First-principles data

Task: estimate the rev-vdW-DF2 result for Zn(C₂H₅)* dissociation into Zn* and C₂H₅* on Pt(111) (remark: this method missed its lab check; no saddle, as the path falls straight to the products).
Answer: activation energy along the proposed path, from the adsorbed reactant 0.14 eV

Task: estimate the rev-vdW-DF2 result for the reaction SiH3N(CH3)2* → SiH2N(CH3)2* + H* on Si-terminated CoSi2(111) precovered with 6.3 CH2CHCH2 per nm² (1.12 nm² cell) (remark: this method missed its lab check on clean surfaces' barriers; the surface itself rearranges; the search may have missed a lower arrangement of the layer; no saddle, and the path may rise further).
Answer: activation energy along the proposed path, from the adsorbed reactant 1.81 eV and energy of the highest point on the proposed path relative to the gas-phase reactant 1.41 eV

Q: What does rev-vdW-DF2 give for the reaction Al(MeCp)(CH3)2* → Al(CH3)2* + (MeCp)* on Al-terminated D023-ZrAl3(110) (remark: this method missed its lab check; no saddle, as the path falls straight to the products)?
A: The activation energy along the proposed path, from the adsorbed reactant is 0.10 eV and the energy of the highest point on the proposed path relative to the gas-phase reactant is -1.48 eV.

Task: estimate the RPBE//rev-vdW-DF2 result for the reaction HfCp(NH)Cl3* → Hf(HCl)CpNCl2* on Hf/N-terminated HfN(100) (remark: probably too high; no saddle, and the path may rise further; the top lies below the separated reactants or products).
Answer: activation energy along the proposed path, from the adsorbed reactant 2.94 eV

Task: estimate the RPBE//rev-vdW-DF2 result for the formation of Al(CH₃)₂* and H* from AlH(CH₃)₂* on the Al/Ir-terminated IrAl(110) slab with PF₃ preadsorbed at a surface density of 2.9 nm⁻² (lateral cell area: 1.02 nm²) (remark: a bond is so stretched that an adsorbate may be little more than its pieces; no saddle, as the path falls straight to the products).
Answer: activation energy along the proposed path, from the adsorbed reactant 0.29 eV and maximum energy along the proposed path relative to the separately adsorbed products 0.52 eV

Task: estimate the optB88-vdW//rev-vdW-DF2 result for WF₆(ads) → WF₅(ads) + F(ads) on WSi₂(112) (tetragonal, Si termination, I precoverage 4.8 nm⁻²) (lateral cell area: 1.24 nm²) (remark: the same calculation in rev-vdW-DF2 missed its lab check on clean surfaces' barriers; the surface itself rearranges; the layer rearranges into a higher form than its reference, and a lower one may exist; the barrier may be far too high, as the top wasn't joined to the reactant; no saddle, as the path falls straight to the products).
Answer: activation energy along the proposed path, from the adsorbed reactant 0.72 eV and energy of the highest point on the proposed path relative to the gas-phase reactant 0.39 eV

Q: What does RPBE//rev-vdW-DF2 give for the bond-breaking step MoCl₅* → MoCl₄* + Cl* on chlorine-precovered molybdenum (321), 7.2 Cl nm⁻² (lateral cell area: 1.11 nm²) (remark: the layer rearranges into a higher form than its reference, and a lower one may exist; the barrier may be too high, as the path starts above the reactants' lowest state; no saddle was found on the path; the reactant is unbound in this method, so this means little)?
A: The activation energy along the proposed path, from the adsorbed reactant is 0.38 eV.

Q: What does RPBE//rev-vdW-DF2 give for the reaction AlH2(Cp)* → AlH(Cp)* + H* on Al/Cu-terminated η2-CuAl(001) (axes b < c < a) (remark: no saddle was found on the path; the top lies below the separated reactants or products)?
A: The activation energy along the proposed path, from the adsorbed reactant is 0.20 eV and the energy of the highest point on the proposed path relative to the gas-phase reactant is -1.10 eV.

Task: estimate the rev-vdW-DF2 result for the decomposition of surface-bound Al(CH₃)₃Cl to surface-bound Al(CH₃)₂Cl and CH₃ on aluminum-terminated Ni₂Al₃(101̄1) (remark: this method missed its lab check; no saddle, as the path falls straight to the products).
Answer: activation energy along the proposed path, from the adsorbed reactant 0.10 eV

Task: estimate the r2SCAN+rVV10//rev-vdW-DF2 result for the reaction Rh(acac)(cod)* → Rh(cod)* + acac* on Rh(211) precovered with 7.3 CO per nm² (1.78 nm² cell, acac: acetylacetonate, cod: 1,5-cyclooctadiene) (remark: the same calculation in rev-vdW-DF2 missed its lab check on clean surfaces' barriers; no saddle, and the path may rise further; the slab's lower magnetic state isn't used).
Answer: activation energy along the proposed path, from the adsorbed reactant 0.55 eV and energy of the highest point on the proposed path relative to the gas-phase reactant -2.12 eV

Q: What does RPBE//rev-vdW-DF2 give for bond cleavage in adsorbed SiF₂I yielding SiF₂* + I* on the Mo/Si termination of tetragonal MoSi₂(110) (remark: no saddle, and the path may rise further; the top lies below the separated reactants or products)?
A: The activation energy along the proposed path, from the adsorbed reactant is 0.05 eV.

Q: What does rev-vdW-DF2 give for the reaction MoO2Br2* → MoO2Br* + Br* on Si-terminated Mo3Si(110) precovered with 7.4 Cl per nm² (1.35 nm² cell) (remark: this method missed its lab check on clean surfaces' barriers; the layer rearranges into a higher form than its reference, and a lower one may exist; the barrier may be far too high, as the top wasn't joined to the reactant; no saddle, as the path falls straight to the products)?
A: The activation energy along the proposed path, from the adsorbed reactant is 0.66 eV and the energy of the highest point on the proposed path relative to the gas-phase reactant is -0.63 eV.

Task: estimate the optB88-vdW//rev-vdW-DF2 result for the reaction Ni(tmeda)(C2H5)Cl* → Ni(tmeda)Cl* + C2H5* on Al-terminated NiAl(100) (tmeda: tetramethylethylenediamine) (remark: the same calculation in rev-vdW-DF2 missed its lab check; a bond is so stretched that an adsorbate may be little more than its pieces; a pose with a barely broken bond is lower; no saddle, as the path falls straight to the products).
Answer: activation energy along the proposed path, from the adsorbed reactant 0.03 eV

Task: estimate the rev-vdW-DF2 result for the reaction Ti(NH2)(HI)I2* → Ti(NH2)I2* + HI* on N/Ti-terminated TiN(100) (remark: this method missed its lab check; a bond is so stretched that an adsorbate may be little more than its pieces; no saddle was found on the path; the top lies below the separated reactants or products).
Answer: activation energy along the proposed path, from the adsorbed reactant 0.03 eV

Task: estimate the rev-vdW-DF2 result for the reaction TiCpCl3* → TiCpCl2* + Cl* on Si-terminated C54-TiSi2(111) precovered with 8.8 Cl per nm² (lateral cell area: 1.36 nm²) (remark: this method missed its lab check on clean surfaces' barriers; the surface itself rearranges; the layer rearranges into a lower form than its reference; the layer has a lower arrangement that the search missed; counts from the reactant's rearranged layer; the top may be too high, as its layer is in a higher form than the reactant's; the search may have missed a lower arrangement of the layer; may include a further rebuilding of the surface; no saddle, and the path may rise further).
Answer: activation energy along the proposed path, from the adsorbed reactant 1.98 eV

Task: estimate the rev-vdW-DF2 result for SiH(CH₃)₃(a) → Si(CH₃)₃(a) + H(a) on Ru(0001) precovered with 1.3 hexafluoroacetylacetonato ligands/nm² (1.59 nm² cell, hfac: hexafluoroacetylacetonate) (remark: this method missed its lab check on clean surfaces' barriers; an adsorbed state may be short-lived; it may split as it lands; no saddle was found on the path).
Answer: activation energy along the proposed path, from the adsorbed reactant 0.02 eV

Task: estimate the rev-vdW-DF2 result for the reaction Ir(hfac)* → Ir* + hfac* on Ir(100) (hfac: hexafluoroacetylacetonate) (remark: this method missed its lab check; an earlier saddle may be higher; no saddle was found on the path).
Answer: activation energy along the proposed path, from the adsorbed reactant 0.79 eV

Q: What does r2SCAN+rVV10//rev-vdW-DF2 give for the decomposition of chemisorbed or physisorbed SiHI to surface-bound SiH and I on Si/Ti-terminated Ti₅Si₃(0001) (remark: the same calculation in rev-vdW-DF2 missed its lab check; run without spin, with rev-vdW-DF2's change with spin added; the program warned about an electronic state; the barrier may be far too high, as the top wasn't joined to the reactant; no saddle, as the path falls straight to the products)?
A: The activation energy along the proposed path, from the adsorbed reactant is 0.89 eV.

Q: What does r2SCAN+rVV10//rev-vdW-DF2 give for the reaction CoCp(CO)2* → CoCp(CO)* + CO* on Co/Si-terminated CoSi(100) precovered with 2.6 N(CH3)2 per nm² (1.56 nm² cell) (remark: the same calculation in rev-vdW-DF2 missed its lab check on clean surfaces' barriers; the energy of spin polarization is rev-vdW-DF2's; an adsorbed state may be short-lived; no saddle, as the path falls straight to the products; the slab's lower magnetic state isn't used)?
A: The activation energy along the proposed path, from the adsorbed reactant is 0.37 eV.

Task: estimate the r2SCAN+rVV10//rev-vdW-DF2 result for the reaction Al(CH3)2(Cp)* → Al(CH3)(Cp)* + CH3* on Al/Co-terminated CoAl(110) (remark: the same calculation in rev-vdW-DF2 missed its lab check; an adsorbate's ring lies on the surface, and has nearly left its metal; no saddle, as the path falls straight to the products; the slab's lower magnetic state isn't used).
Answer: activation energy along the proposed path, from the adsorbed reactant 0.07 eV

Task: estimate the RPBE//rev-vdW-DF2 result for SiH₂Cl₂* dissociating into SiHCl₂* and H* on Ru/Si-terminated RuSi (CsCl type) (110) precovered with 16.5 Ru per square nanometre (lateral cell area: 0.97 nm²) (remark: the program warned about an electronic state; an adsorbed state may be short-lived; it may split as it lands; the surface itself rearranges; no saddle was found on the path; further bonds break past the saddle; the reactant is unbound in this method, so this means little; the top lies below the separated reactants or products).
Answer: activation energy along the proposed path, from the adsorbed reactant -0.17 eV

Q: What does RPBE//rev-vdW-DF2 give for the SiH₃CH₃* → SiH₂CH₃* + H* step on PtSi(011) with Si termination, axes b < a < c, and 17.7 Pt per nm² preadsorbed (lateral cell area: 1.58 nm²) (remark: an adsorbed state may be short-lived; it may split as it lands; no saddle was found on the path; the reactant is unbound in this method, so this means little; the top lies below the separated reactants or products)?
A: The activation energy along the proposed path, from the adsorbed reactant is -0.01 eV.

Task: estimate the r2SCAN+rVV10//rev-vdW-DF2 result for Ta(CH₃OH)(CH₃O)₄(NH)* → Ta(CH₃O)₄(NH)* + CH₃OH* on the N-terminated ε-TaN(101̄1) surface (remark: the same calculation in rev-vdW-DF2 missed its lab check; an earlier saddle may be higher; no saddle was found on the path).
Answer: activation energy along the proposed path, from the adsorbed reactant 0.02 eV